Relaxed structures from a DFT study of these cases:
- H2 adsorbed on AlN(0001), with NH2 on three in four of the top Al atoms and NH3 on the rest, carrying the product of N-H* + RuCp2 → N-Ru(C5H5)* + CpH
- the reaction Ru(C5H5)* + H2 → RuH* + CpH on AlN(0001), with NH2 on three in four of the top Al atoms and NH3 on the rest, carrying the product of N-H* + RuCp2 → N-Ru(C5H5)* + CpH

They can include metastable forms and reference structures, such as a clean host or a free molecule. Learned potentials proposed many of the starting structures, and made any amorphous part.

A slab (Al48C5H40N60Ru), relaxed in r2SCAN+rVV10 with the first 57 atoms held:
154
Lattice="10.7517 0 0 -5.3759 9.3113 0 0 0 30" pbc="T T F"
H 1.787 0.009 6
H -0.886 1.552 6
H 1.786 3.095 6
H 7.163 3.113 6
H 4.49 4.656 6
H 1.787 6.216 6
H 7.163 6.199 6
H -0.885 7.759 6
H 1.787 9.303 6
N 7.169 0.002 7.022
N 4.48 1.552 7.023
N 9.854 1.552 7.022
N 1.793 3.106 7.022
N 7.169 3.103 7.022
N -0.896 4.656 7.023
N 4.478 4.656 7.022
N -3.583 6.209 7.023
N 1.793 6.206 7.022
N -0.897 7.76 7.023
N 4.48 7.759 7.023
N -3.583 9.31 7.023
Al 3.621 0.063 7.587
Al 0.896 1.552 7.617
Al 6.199 1.552 7.587
Al 3.62 3.04 7.587
Al -1.755 3.167 7.587
Al 0.823 4.656 7.587
Al 6.272 4.656 7.617
Al -1.755 6.144 7.587
Al 3.62 6.271 7.587
Al 0.896 7.76 7.617
Al 6.199 7.759 7.587
Al 3.621 9.248 7.587
N 3.584 0 9.482
N 8.96 0 9.482
N 0.896 1.552 9.482
N 6.272 1.552 9.482
N -1.792 3.104 9.482
N 3.584 3.104 9.482
N 0.896 4.656 9.482
N 6.272 4.656 9.482
N -1.792 6.208 9.482
N 3.584 6.208 9.482
N -4.48 7.759 9.482
N 0.896 7.759 9.482
Al 1.792 0 10.07
Al 7.168 0 10.07
Al -0.896 1.552 10.07
Al 4.48 1.552 10.07
Al 1.792 3.104 10.07
Al 7.168 3.104 10.07
Al -0.896 4.656 10.07
Al 4.48 4.656 10.07
Al -3.584 6.208 10.07
Al 1.792 6.208 10.07
Al -0.896 7.759 10.07
Al 4.48 7.759 10.07
N 4.473 1.552 11.949
N 7.168 3.11 11.946
N 1.79 6.209 11.948
N -0.894 7.76 11.948
N 1.788 9.306 11.945
N 1.793 0.006 11.952
N -0.89 1.557 11.95
N 1.789 3.099 11.956
N -0.895 4.657 11.966
N 4.483 4.651 11.952
N 7.167 6.203 11.951
N 4.483 7.76 11.955
Al 8.959 0.009 12.546
Al 6.266 1.555 12.541
Al 0.898 1.55 12.592
Al 3.58 3.101 12.578
Al 8.955 3.099 12.566
Al 0.907 4.655 12.571
Al 6.271 4.655 12.579
Al -1.795 6.217 12.566
Al 3.582 6.202 12.554
Al -4.468 7.762 12.561
Al 0.892 7.755 12.574
Al -1.791 9.31 12.575
N 8.957 0.011 14.423
N 6.269 1.555 14.403
N 3.588 6.211 14.434
N -4.467 7.76 14.443
N 0.895 7.756 14.449
N 0.892 1.544 14.474
N 3.577 3.1 14.461
N 8.95 3.101 14.461
N 6.271 4.648 14.461
N 0.905 4.663 14.461
N -1.799 6.214 14.452
N -1.784 9.303 14.454
Al 4.485 7.769 14.94
Al 7.151 0.013 15.004
Al 4.495 1.542 15.046
Al -0.894 4.66 14.961
Al 1.809 0.003 15.099
Al 9.853 1.548 15.084
Al 1.784 3.1 15.107
Al 7.151 3.076 15.062
Al 4.473 4.656 15.065
Al 1.807 6.221 15.09
Al 7.159 6.198 15.074
Al -0.889 7.757 15.093
N 1.879 0.022 16.933
N 7.21 0.047 16.87
N 9.871 1.445 16.947
N 4.584 1.56 16.922
N 7.001 2.993 16.947
N 1.625 3.122 16.94
N 4.447 4.579 16.917
N -0.972 4.716 16.909
N 7.202 6.108 16.938
N 1.883 6.354 16.939
N -0.793 7.655 16.934
N 4.488 7.834 16.885
H 8.167 0.249 17.13
H 6.176 3.579 17.141
H 4.377 2.514 17.206
H -1.894 5.129 17.165
H -0.257 5.359 17.245
H 5.303 7.347 17.249
H 3.61 7.408 17.218
H 1.693 8.414 17.213
H 4.548 8.837 17.161
H 3.791 1.025 17.267
H -0.059 1.938 17.297
H -0.812 3.799 17.318
H 3.591 4.15 17.255
H 6.604 5.459 17.43
H 1.039 6.695 17.393
H -3.531 6.985 17.443
H -2.774 8.846 17.44
H 1.125 0.285 17.548
H 9.073 1.731 17.509
H 2.01 2.362 17.485
H 7.751 3.44 17.457
H 1.582 3.965 17.491
H 4.616 5.384 17.5
H 2.374 5.702 17.529
H -1.548 7.239 17.46
H -0.437 8.45 17.463
Ru 6.278 1.377 18.296
H 0.925 8.29 19.926
C 6.293 0.059 19.968
H 4.107 0.527 19.975
C 5.127 0.885 20.005
C 7.45 0.919 20.034
H 8.484 0.61 20.08
C 5.53 2.263 20.11
C 6.964 2.265 20.092
H 7.588 3.149 20.135
H 4.884 3.121 20.231

A slab (Al48H36N60Ru), relaxed in r2SCAN+rVV10 with the first 57 atoms held:
145
Lattice="10.7517 0 0 -5.3759 9.3113 0 0 0 30" pbc="T T F"
H 1.787 0.009 6
H -0.886 1.552 6
H 1.786 3.095 6
H 7.163 3.113 6
H 4.49 4.656 6
H 1.787 6.216 6
H 7.163 6.199 6
H -0.885 7.759 6
H 1.787 9.303 6
N 7.169 0.002 7.022
N 4.48 1.552 7.023
N 9.854 1.552 7.022
N 1.793 3.106 7.022
N 7.169 3.103 7.022
N -0.896 4.656 7.023
N 4.478 4.656 7.022
N -3.583 6.209 7.023
N 1.793 6.206 7.022
N -0.897 7.76 7.023
N 4.48 7.759 7.023
N -3.583 9.31 7.023
Al 3.621 0.063 7.587
Al 0.896 1.552 7.617
Al 6.199 1.552 7.587
Al 3.62 3.04 7.587
Al -1.755 3.167 7.587
Al 0.823 4.656 7.587
Al 6.272 4.656 7.617
Al -1.755 6.144 7.587
Al 3.62 6.271 7.587
Al 0.896 7.76 7.617
Al 6.199 7.759 7.587
Al 3.621 9.248 7.587
N 3.584 0 9.482
N 8.96 0 9.482
N 0.896 1.552 9.482
N 6.272 1.552 9.482
N -1.792 3.104 9.482
N 3.584 3.104 9.482
N 0.896 4.656 9.482
N 6.272 4.656 9.482
N -1.792 6.208 9.482
N 3.584 6.208 9.482
N -4.48 7.759 9.482
N 0.896 7.759 9.482
Al 1.792 0 10.07
Al 7.168 0 10.07
Al -0.896 1.552 10.07
Al 4.48 1.552 10.07
Al 1.792 3.104 10.07
Al 7.168 3.104 10.07
Al -0.896 4.656 10.07
Al 4.48 4.656 10.07
Al -3.584 6.208 10.07
Al 1.792 6.208 10.07
Al -0.896 7.759 10.07
Al 4.48 7.759 10.07
N 1.793 0.006 11.95
N 4.483 4.653 11.949
N 1.789 6.209 11.948
N 7.168 6.203 11.949
N -0.893 7.76 11.949
N 1.788 9.307 11.948
N -0.891 1.556 11.951
N 4.476 1.552 11.951
N 1.789 3.099 11.953
N 7.166 3.107 11.95
N -0.896 4.655 11.965
N 4.483 7.761 11.955
Al 3.584 -0.001 12.575
Al 8.958 0.009 12.55
Al 0.898 1.55 12.592
Al 6.266 1.553 12.555
Al 3.58 3.101 12.574
Al 8.955 3.098 12.566
Al 0.906 4.653 12.569
Al 6.27 4.657 12.574
Al -1.794 6.216 12.565
Al 3.581 6.203 12.552
Al -4.467 7.763 12.557
Al 0.893 7.756 12.576
N 8.955 0.008 14.429
N 6.27 1.551 14.43
N 3.585 6.213 14.429
N -4.466 7.759 14.437
N 0.894 1.544 14.471
N 3.577 3.105 14.452
N 8.948 3.099 14.461
N 0.903 4.66 14.455
N 6.268 4.653 14.454
N -1.796 6.211 14.452
N 0.896 7.758 14.452
N -1.786 9.303 14.452
Al 4.489 7.765 14.938
Al 7.159 0.006 15.022
Al -0.892 4.655 14.964
Al 1.807 0.002 15.1
Al 4.48 1.547 15.056
Al 9.857 1.545 15.095
Al 1.785 3.1 15.106
Al 7.151 3.088 15.052
Al 4.469 4.66 15.056
Al 1.805 6.215 15.087
Al 7.161 6.2 15.069
Al -0.892 7.757 15.086
N 9.867 1.425 16.937
N 4.543 1.556 16.924
N 1.66 3.12 16.934
N 4.44 4.589 16.912
N -0.975 4.692 16.912
N -3.534 6.129 16.933
N 1.866 6.33 16.932
N -0.789 7.679 16.932
N 4.517 7.812 16.882
N -3.521 9.308 16.933
N 1.88 9.298 16.914
N 6.969 3.106 16.95
H 6.127 3.697 17.092
H 8.228 0.006 17.186
H 4.328 2.501 17.226
H 3.577 4.145 17.221
H -1.868 5.164 17.169
H 5.339 7.326 17.231
H 3.647 7.391 17.236
H 1.552 8.392 17.245
H 4.594 8.818 17.154
H 3.753 1.013 17.264
H -0.082 1.913 17.328
H -0.906 3.752 17.301
H -0.209 5.255 17.274
H 1.021 6.674 17.382
H -3.507 7.029 17.399
H -0.537 8.538 17.413
H 1.105 0.297 17.534
H 1.974 2.327 17.475
H 7.721 3.559 17.452
H 1.54 3.926 17.523
H 4.554 5.417 17.477
H 6.605 5.518 17.453
H 2.349 5.675 17.524
H -1.53 7.238 17.458
H -2.795 8.857 17.467
H 9.061 1.595 17.552
Ru 6.484 1.467 18.068
H 7.878 1.538 18.931

A slab (Al48C5H40N60Ru), relaxed in r2SCAN+rVV10 with the first 57 atoms held:
154
Lattice="10.7517 0 0 -5.3759 9.3113 0 0 0 30" pbc="T T F"
H 1.787 0.009 6
H -0.886 1.552 6
H 1.786 3.095 6
H 7.163 3.113 6
H 4.49 4.656 6
H 1.787 6.216 6
H 7.163 6.199 6
H -0.885 7.759 6
H 1.787 9.303 6
N 7.169 0.002 7.022
N 4.48 1.552 7.023
N 9.854 1.552 7.022
N 1.793 3.106 7.022
N 7.169 3.103 7.022
N -0.896 4.656 7.023
N 4.478 4.656 7.022
N -3.583 6.209 7.023
N 1.793 6.206 7.022
N -0.897 7.76 7.023
N 4.48 7.759 7.023
N -3.583 9.31 7.023
Al 3.621 0.063 7.587
Al 0.896 1.552 7.617
Al 6.199 1.552 7.587
Al 3.62 3.04 7.587
Al -1.755 3.167 7.587
Al 0.823 4.656 7.587
Al 6.272 4.656 7.617
Al -1.755 6.144 7.587
Al 3.62 6.271 7.587
Al 0.896 7.76 7.617
Al 6.199 7.759 7.587
Al 3.621 9.248 7.587
N 3.584 0 9.482
N 8.96 0 9.482
N 0.896 1.552 9.482
N 6.272 1.552 9.482
N -1.792 3.104 9.482
N 3.584 3.104 9.482
N 0.896 4.656 9.482
N 6.272 4.656 9.482
N -1.792 6.208 9.482
N 3.584 6.208 9.482
N -4.48 7.759 9.482
N 0.896 7.759 9.482
Al 1.792 0 10.07
Al 7.168 0 10.07
Al -0.896 1.552 10.07
Al 4.48 1.552 10.07
Al 1.792 3.104 10.07
Al 7.168 3.104 10.07
Al -0.896 4.656 10.07
Al 4.48 4.656 10.07
Al -3.584 6.208 10.07
Al 1.792 6.208 10.07
Al -0.896 7.759 10.07
Al 4.48 7.759 10.07
N 4.473 1.552 11.949
N 7.168 3.11 11.946
N 1.79 6.209 11.948
N -0.894 7.76 11.948
N 1.788 9.306 11.945
N 1.792 0.005 11.951
N -0.89 1.557 11.95
N 1.789 3.099 11.956
N -0.895 4.657 11.966
N 4.483 4.651 11.952
N 7.167 6.203 11.951
N 4.483 7.76 11.955
Al 8.958 0.009 12.547
Al 6.266 1.555 12.541
Al 0.898 1.55 12.592
Al 3.58 3.101 12.578
Al 8.955 3.099 12.566
Al 0.907 4.655 12.572
Al 6.271 4.655 12.579
Al -1.795 6.217 12.566
Al 3.582 6.202 12.555
Al -4.468 7.762 12.561
Al 0.893 7.755 12.574
Al -1.791 9.31 12.575
N 8.957 0.011 14.423
N 6.269 1.555 14.403
N 3.588 6.211 14.434
N -4.467 7.76 14.442
N 0.895 7.756 14.449
N 0.892 1.544 14.474
N 3.577 3.1 14.461
N 8.95 3.101 14.461
N 6.271 4.647 14.461
N 0.905 4.663 14.461
N -1.799 6.214 14.452
N -1.784 9.303 14.454
Al 4.485 7.769 14.94
Al 7.151 0.014 15.005
Al 4.495 1.541 15.045
Al -0.894 4.66 14.962
Al 1.809 0.003 15.099
Al 9.853 1.548 15.085
Al 1.784 3.099 15.107
Al 7.152 3.076 15.061
Al 4.473 4.656 15.065
Al 1.807 6.221 15.091
Al 7.159 6.198 15.074
Al -0.889 7.757 15.093
N 1.877 0.019 16.933
N 7.205 0.049 16.871
N 9.872 1.447 16.946
N 4.581 1.565 16.921
N 7.002 2.994 16.946
N 1.625 3.125 16.941
N 4.448 4.581 16.918
N -0.975 4.718 16.909
N 7.201 6.11 16.938
N 1.882 6.356 16.939
N -0.793 7.655 16.934
N 4.488 7.837 16.885
H 8.16 0.252 17.137
H 6.183 3.587 17.141
H 4.374 2.522 17.197
H -1.898 5.128 17.164
H -0.263 5.364 17.246
H 3.61 7.411 17.218
H 1.688 8.414 17.211
H 4.548 8.84 17.16
H 3.789 1.033 17.271
H -0.057 1.94 17.296
H -0.813 3.802 17.32
H 3.589 4.156 17.255
H 5.302 7.351 17.251
H 6.603 5.464 17.432
H 1.036 6.695 17.39
H -3.533 6.991 17.438
H -2.771 8.856 17.444
H 1.128 0.293 17.548
H 9.077 1.726 17.514
H 2.014 2.369 17.489
H 7.757 3.43 17.458
H 1.582 3.97 17.487
H 4.615 5.39 17.496
H 2.372 5.705 17.531
H -1.552 7.241 17.456
H -0.445 8.455 17.461
Ru 6.273 1.383 18.295
H 1.526 8.403 19.906
C 6.607 0.131 19.969
C 5.258 0.605 19.997
H -1.005 9.298 19.993
H 8.578 1.217 20.146
C 7.502 1.254 20.055
C 5.297 2.046 20.086
C 6.673 2.429 20.095
H 7.034 3.448 20.139
H 4.45 2.712 20.164
